Q: What does r2SCAN give for Cs4RbKP2 [P-6m2]?
A: The calculated smallest direct gap is 0.585 eV.

Task: estimate the r2SCAN result for V3NiCo4Si4 [Pm] (remark: doubtful).
Answer: mean distance from the Ni site to its 11 nearest neighbours 2.610 Å

Task: estimate the r2SCAN result for Ag2UF6 [P-62m].
Answer: formation energy -2.77 eV/atom

Q: What does PBEsol give for CaCu4Sb12 [Im-3]?
A: The volume is 24.3 Å³/atom.

Q: What does PBEsol give for SmIr3B [Pm-3m] (-1.5% biaxial strain parallel to (001))?
A: The calculated band gap is 0.00 eV.

Task: estimate the PBEsol result for NbCu2CoAl2 [Pmma].
Answer: volume 12.9 Å³/atom

Q: What does r2SCAN+rVV10 give for PbSrPBr [R3m]?
A: The volume is 30.9 Å³/atom.

Q: What does mBEEF give for Sc2CrPd9 [P4/mmm]?
A: The net magnetic moment is 0.23 μB/atom.

Task: estimate the HISS result for Co5Al3 [P3m1] (in the unit cell of Cu5Al3).
Answer: net magnetic moment 1.18 μB/atom

Task: estimate the PBEsol result for Ba2P2O7 [C2/m].
Answer: mean electron effective mass 0.50 m_e

Q: What does PBEsol+DMFT give for MnTe5F [P-1]?
A: The largest lasting moment of a d shell in the paramagnet is 4.410 μB and the largest instantaneous moment of a d shell is 4.466 μB.

Q: What does vdW-DF-C09 give for Sn2BiTeSe3 [C2]?
A: The calculated band gap is 0.00 eV.

Q: What does LDA give for PdPt4 [C2/m] (12 GPa)?
A: The density of states within about 0.2 eV of the Fermi level is 1.787 states/eV per atom.

Task: estimate the LDA result for WMo2NbO8 [P2/m] (in the unit cell of WMo2VO8).
Answer: density of states within about 0.4 eV of the Fermi level 0.413 states/eV per atom

Task: estimate the AM05 result for BaNiF6 (barium hexafluoronickelate(IV)) [R-3m] (+3% biaxial strain parallel to (0001)).
Answer: hole mass (harmonic mean over directions) 5.956 m_e

Q: What does r2SCAN give for LuFeNO [P4/mmm] (spin-parallel state)?
A: The density of states within about 0.4 eV of the Fermi level is 0.339 states/eV per atom, the spin polarisation near the Fermi level is -95.60 % and the largest spin moment on one atom is 3.406 μB.

Task: estimate the PBEsol result for Sc5Sb4S [I4/m].
Answer: lowest optical phonon at the zone centre (negative if imaginary) 62.58 cm⁻¹

Q: What does HSE06 give for Cd2Sn3O8 [C2/m] (remark: doubtful: it includes the strain energy of another functional's geometry)?
A: The formation energy is -1.52 eV/atom.

Task: estimate the PET-OMat-S (machine-learned potential) result for Co4Al3Si [R3].
Answer: elastic constant C44 83.97 GPa, Poisson's ratio (Hill average) 0.290, longitudinal speed of sound in a polycrystal 6.822 km/s, transverse speed of sound in a polycrystal 3.710 km/s and elastic Debye temperature 542.0 K

Q: What does PET-OMat-S (machine-learned potential) give for monoclinic aluminum orthoniobate (-1.6% uniaxial deformation along [010])?
A: The energy relative to the unstrained cell is 2.652 meV/atom and the uniaxial stress, positive in tension is -4.193 GPa.

Q: What does HSE06 give for CuBeSe2 [I-42d] (uniaxially strained by +1% along [110], zero transverse strain)?
A: The calculated band gap is 0.00 eV.

Q: What does rVV10 give for C5H10N2NiO8 [P-1] (at 2 GPa) (remark: without LO-TO splitting)?
A: The highest zone-center phonon frequency is 3415 cm-1.

Task: estimate the vdW-DF2 result for Nb3In [P4/mmm] (remark: doubtful).
Answer: mean Fermi velocity 2.885 10⁵ m/s

Q: What does PET-MAD-S 1.6+D3(BJ) (machine-learned potential) give for POF [P21]?
A: The volume is 15.1 Å³/atom.